* CsMg3ZnPAs2 (space group Pmm2): MACE-MPA-0+D3(BJ) (machine-learned potential) ΔE_f -0.55 eV per atom
* CoTl2 (space group Fddd): BEEF-vdW (remark: doubtful: it includes the strain energy of another functional's geometry) ΔE_f 0.41 eV per atom
* K2AgAsSeS3 (space group Cm): r2SCAN meta-GGA ΔE_f -0.67 eV per atom
* C16H14IN3Te2 (space group P1): PBEsol+D3(BJ) (remark: doubtful: it includes the strain energy of another functional's geometry) ΔE_f 0.09 eV per atom
* Al8P7As (space group Fmm2): r2SCAN meta-GGA ΔE_f -0.73 eV per atom
* Au2CdGeS3Se (space group Cm): SCAN (remark: doubtful: it includes the strain energy of another functional's geometry) ΔE_f -0.27 eV per atom
* TaWCu2Rh2 (space group Imm2): r2SCAN+SOC ΔE_f 0.04 eV per atom
* Ca2GaTe4 (space group P21/m): r2SCAN meta-GGA ΔE_f -1.10 eV per atom
* HfScCu2Si2 (space group P21/m): GGA-PBEsol ΔE_f -0.68 eV per atom
* TaCrSi3C5 (space group P3m1): GGA-PBEsol ΔE_f 0.04 eV per atom
* InGa5PSb5 (space group P3m1): PET-OMat-S (machine-learned potential) ΔE_f -0.12 eV per atom
* SrCd3Al2 (space group P6/mmm): r2SCAN meta-GGA ΔE_f -0.13 eV per atom
* Sc3Zr3VBi2 (space group P-62m): SOGGA ΔE_f -0.28 eV per atom
* CaV2S4 (space group Pnma): GGA-PBEsol ΔE_f -1.29 eV per atom
* Ag3AuIn8 (space group I4122): HSE06 hybrid DFT (remark: doubtful: it includes the strain energy of another functional's geometry) ΔE_f -0.09 eV per atom
* Cu2In2SnSb (space group R3m): DFT-LDA ΔE_f 0.06 eV per atom
* Rb2KNaCu2As2 (space group Pm): r2SCAN meta-GGA ΔE_f -0.41 eV per atom
* CsNa2Bi (space group R3m): SevenNet-0 (machine-learned potential) ΔE_f -0.37 eV per atom
* LaAuO3 (space group Pm-3m): r2SCAN+rVV10 ΔE_f -1.66 eV per atom
* Sc3Pd2Ga4 (space group P-6): LAK (remark: doubtful: it includes the strain energy of another functional's geometry) ΔE_f -0.74 eV per atom
* Na2BrI (space group Imma): GGA-PBEsol ΔE_f -1.53 eV per atom
* Lu4NO3 (space group Pm-3m): vdW-DF-C09 ΔE_f -2.88 eV per atom
* Si7C (space group Pm): HSE06 hybrid DFT (remark: doubtful: it includes the strain energy of another functional's geometry) ΔE_f 0.18 eV per atom
* MgTaAg6 (space group P4/mmm): HSE06 hybrid DFT ΔE_f 0.27 eV per atom